DFT results

Within r²SCAN, Pd3FeTi4 [P4/mmm] is found to have a lattice constant a of 2.863 angstrom, a lattice parameter c of 14.41 angstrom, a crystallographic density Dx of 7.966 g/cm³ and an average nearest-neighbor distance of 2.673 angstrom.

Y2LaO4 [Cmcm] ((001)-plane biaxial strain: +0.75%) was studied in r²SCAN, where its lattice constant a equals 3.383 angstrom, its lattice constant b equals 11.29 angstrom, its lattice parameter c equals 10.95 angstrom, its crystallographic density Dx equals 6.045 g/cm³, its average nearest-neighbor distance equals 2.301 angstrom and its minimum first-shell coordination distance d_min of O equals 2.232 angstrom.

Pb4Sb6S13 [P1] was studied in r2SCAN+rVV10, where its lattice constant a equals 4.019 angstrom, its lattice constant b equals 16.46 angstrom, its lattice parameter c equals 17.43 angstrom, its crystallographic density Dx equals 5.750 g/cm³, its average nearest-neighbor distance equals 2.559 angstrom and its minimum first-shell coordination distance d_min of Sb equals 2.426 angstrom. Experimentally, Pb4Sb6S13 (robinsonite, triclinic, P-1) has a density of 5.63 g/cm³ (direct density measurement).

InScN2 [P3m1] was studied in r²SCAN, where its lattice constant a equals 3.593 angstrom, its lattice parameter c equals 15.95 angstrom, its crystallographic density Dx equals 5.246 g/cm³, its average nearest-neighbor distance equals 2.123 angstrom, its minimum first-shell coordination distance d_min of N equals 2.079 angstrom and its longest N–X distance (X = first-shell neighbor) equals 2.219 angstrom.